Simulation summary

formula & symmetry & method & shear modulus [GPa] & Young's modulus [GPa] \\
\hline
α-PtBi2 & - & r²SCAN & 36 & 96 \\
cubic Gd3Ni6Al2 & Im-3m, #229 & r²SCAN & 54 & 138 \\
orthorhombic NaSi2N3 & Cmc2_1, #36 & r²SCAN & 125 & 311 \\
rhombohedral Ge3Te4 & R-3m, #166 & r²SCAN+D4 & 6 & 16 \\